Formula & Space group & System & Method & Result \\
\hline
monoclinic CsCrP$_2$Se$_7$ & C2 & +1% strain along the [100] axis, no transverse cell relaxation & PBE & average nearest-neighbor distance 2.399 angstrom; shortest center-to-vertex distance in the Cr coordination polyhedron 2.543 angstrom; longest Cr–neighbour distance in the first coordination sphere 2.564 angstrom \\
orthorhombic Zn$_5$S$_3$SeTe & Imm2 & -1.5% biaxial (001) strain at constant perpendicular cell length & r2SCAN & average nearest-neighbor distance 2.376 angstrom; shortest center-to-vertex distance in the S coordination polyhedron 2.334 angstrom; longest S–neighbour distance in the first coordination sphere 2.339 angstrom \\
monoclinic CrI$_2$ & P2$_1$ & +4.5% biaxial (010) strain at constant perpendicular cell length & r2SCAN+D3(BJ) & average nearest-neighbor distance 2.777 angstrom; shortest center-to-vertex distance in the I coordination polyhedron 2.777 angstrom; longest I–neighbour distance in the first coordination sphere 2.787 angstrom \\
orthorhombic Lu$_2$In$_3$Al$_3$ & Pmm2 & in the Lu$_2$In$_3$Ga$_3$ lattice & PBE & average nearest-neighbor distance 3.005 angstrom; mean Al-site bond distance (CN = 12) 3.099 angstrom \\
orthorhombic Mg$_3$ZnO$_4$ & Pmm2 & +1.5% biaxial (010) strain at constant perpendicular cell length & PBEsol & average nearest-neighbor distance 2.037 angstrom; shortest center-to-vertex distance in the O coordination polyhedron 2.030 angstrom; longest O–neighbour distance in the first coordination sphere 2.116 angstrom \\
monoclinic Ge$_4$S$_2$SeTe & Pm & +3% biaxial (001) strain at constant perpendicular cell length & rev-vdW-DF2 & average nearest-neighbor distance 2.518 angstrom; shortest center-to-vertex distance in the S coordination polyhedron 2.418 angstrom; longest S–neighbour distance in the first coordination sphere 2.538 angstrom \\
Cu4SnBi10 & R3m & on the lattice of Cu4SnSb10 & PBE & average nearest-neighbor distance 2.763 angstrom; average Bi-site bond length (first coordination sphere) 2.977 angstrom \\
orthorhombic CdMg$_3$S$_2$Se$_2$ & Cmm2 & +1.5% biaxial (001) strain at constant perpendicular cell length & PBEsol & average nearest-neighbor distance 2.520 angstrom; shortest center-to-vertex distance in the Se coordination polyhedron 2.581 angstrom; longest Se–neighbour distance in the first coordination sphere 2.638 angstrom \\
tetragonal Bi$_2$CuO$_4$ & I4/mmm & in the Gd$_2$CuO$_4$ lattice & PBE & average nearest-neighbor distance 2.162 angstrom; mean Bi-site bond distance (CN = 4) 2.317 angstrom \\
monoclinic MnFeCo$_2$ & P2/m & +2.4% biaxial (010) strain at constant perpendicular cell length & PBEsol & average nearest-neighbor distance 2.426 angstrom; shortest center-to-vertex distance in the Fe coordination polyhedron 2.420 angstrom; longest Fe–neighbour distance in the first coordination sphere 2.489 angstrom \\
tetragonal HgZnAl$_6$ & P4/mmm & +2.4% biaxial (110) strain at constant perpendicular cell length & r2SCAN & average nearest-neighbor distance 2.849 angstrom; shortest center-to-vertex distance in the Zn coordination polyhedron 2.843 angstrom; longest Zn–neighbour distance in the first coordination sphere 2.937 angstrom \\
tetragonal MgO & P4$_2$/mnm & in the ZnO lattice & r2SCAN & average nearest-neighbor distance 1.950 angstrom; mean Mg-site bond distance (CN = 4) 1.972 angstrom \\
trigonal LuAgZnP$_2$ & P3m1 & +2% strain along the [0001] axis, no transverse cell relaxation & PBEsol & average nearest-neighbor distance 2.533 angstrom; shortest center-to-vertex distance in the Ag coordination polyhedron 2.503 angstrom; longest Ag–neighbour distance in the first coordination sphere 2.860 angstrom \\
Mo$_2$Se$_3$S & - & freestanding sheet & PBE & average nearest-neighbor distance 2.477 angstrom; geometric thickness (center to center of the outermost atoms) 3.395 angstrom; lattice parameter along the a axis 3.285 angstrom; lattice constant b 5.686 angstrom; mean Mo-site bond distance (CN = 6) 2.510 angstrom \\
cubic EuBaHfTiO$_6$ & F-43m & -3% biaxial (001) strain at constant perpendicular cell length & PBE & average nearest-neighbor distance 2.120 angstrom; shortest center-to-vertex distance in the O coordination polyhedron 1.922 angstrom; longest O–neighbour distance in the first coordination sphere 2.073 angstrom \\
β-Sn & I4$_1$/amd & -2.4% strain along the [110] axis, no transverse cell relaxation & PBE & average nearest-neighbor distance 3.040 angstrom; shortest center-to-vertex distance in the Sn coordination polyhedron 3.040 angstrom; longest Sn–neighbour distance in the first coordination sphere 3.228 angstrom \\
HfWMo2N4 & C2/m, No. 12 & +3% biaxial strain in the (001) plane, other dimensions held & r2SCAN & average nearest-neighbor distance 2.221 angstrom; shortest center-to-vertex distance in the W coordination polyhedron 2.248 angstrom; longest W–neighbour distance in the first coordination sphere 2.250 angstrom \\
trigonal InGaPSb & P3m1 & in the InGaAsSb lattice & PBE & average nearest-neighbor distance 2.594 angstrom; mean P-site bond distance (CN = 4) 2.591 angstrom \\
Ag2In & Pmm2 & +2.4% biaxial strain in the (100) plane, other dimensions held & PBE & average nearest-neighbor distance 2.988 angstrom; shortest center-to-vertex distance in the In coordination polyhedron 3.000 angstrom; longest In–neighbour distance in the first coordination sphere 3.705 angstrom \\
NdLaS$_6$ & - & freestanding sheet & PBEsol & average nearest-neighbor distance 2.712 angstrom; geometric thickness (center to center of the outermost atoms) 8.436 angstrom; lattice parameter along the a axis 3.737 angstrom; average S-site bond length (first coordination sphere) 2.769 angstrom \\
FeNi3Si2 & P-3m1 & on the lattice of PdNi3Si2 & PBE & average nearest-neighbor distance 2.389 angstrom; mean Fe-site bond distance (CN = 14) 2.641 angstrom \\
orthorhombic Cd$_7$S$_3$Se$_2$Te$_2$ & Imm2 & +1% biaxial (010) strain at constant perpendicular cell length & PBE & average nearest-neighbor distance 2.655 angstrom; shortest center-to-vertex distance in the S coordination polyhedron 2.586 angstrom; longest S–neighbour distance in the first coordination sphere 2.642 angstrom \\
orthorhombic CuBiSCl$_2$ & Cmcm & +2% strain along the [100] axis, no transverse cell relaxation & PBE+D3(BJ) & average nearest-neighbor distance 2.556 angstrom; shortest center-to-vertex distance in the Bi coordination polyhedron 2.717 angstrom; longest Bi–neighbour distance in the first coordination sphere 3.156 angstrom \\
TlVP2Br2 & P-6m2, No. 187 & on the lattice of InVP2Br2 & PBE+D3(BJ) & average nearest-neighbor distance 2.667 angstrom; mean Tl-site bond distance (CN = 6) 3.028 angstrom \\
Hf$_3$TiS$_8$ & - & freestanding sheet, biaxially strained in plane by -2% & PBEsol & average nearest-neighbor distance 2.465 angstrom; geometric thickness (center to center of the outermost atoms) 3.019 angstrom; shortest center-to-vertex distance in the Hf coordination polyhedron 2.484 angstrom; longest Hf–neighbour distance in the first coordination sphere 2.525 angstrom \\
ZrTa3AlC5 & R3m & -2.25% uniaxial strain along [0001], other dimensions held & LDA & average nearest-neighbor distance 2.188 angstrom; shortest center-to-vertex distance in the Ta coordination polyhedron 2.179 angstrom; longest Ta–neighbour distance in the first coordination sphere 2.202 angstrom \\
tetragonal Mn$_2$Fe$_3$PdNi$_4$ & P4mm & +1.5% strain along the [110] axis, no transverse cell relaxation & PBE & average nearest-neighbor distance 2.535 angstrom; shortest center-to-vertex distance in the Fe coordination polyhedron 2.510 angstrom; longest Fe–neighbour distance in the first coordination sphere 2.702 angstrom \\
Fe2CoPt2Ir3 & Pmm2 & -3% biaxial strain in the (010) plane, other dimensions held & PBEsol & average nearest-neighbor distance 2.535 angstrom; shortest center-to-vertex distance in the Fe coordination polyhedron 2.508 angstrom; longest Fe–neighbour distance in the first coordination sphere 2.688 angstrom \\
cubic FeZrF$_6$ & Fm-3m & in the MnZrF$_6$ lattice & PBEsol & average nearest-neighbor distance 2.035 angstrom; mean Fe-site bond distance (CN = 6) 2.077 angstrom \\
tetragonal PbSrTi$_2$O$_6$ & P4/mmm & in the BaSrTi$_2$O$_6$ lattice & PBEsol & average nearest-neighbor distance 2.132 angstrom; mean Pb-site bond distance (CN = 12) 2.797 angstrom \\
rhombohedral WHfCAl & R3m & in the WTiCAl lattice & PBE & average nearest-neighbor distance 2.280 angstrom; mean Hf-site bond distance (CN = 3) 2.187 angstrom \\
trigonal Cd$_2$HgZnS$_4$ & P3m1 & +1.6% biaxial (0001) strain at constant perpendicular cell length & r2SCAN & average nearest-neighbor distance 2.493 angstrom; shortest center-to-vertex distance in the Cd coordination polyhedron 2.548 angstrom; longest Cd–neighbour distance in the first coordination sphere 2.559 angstrom \\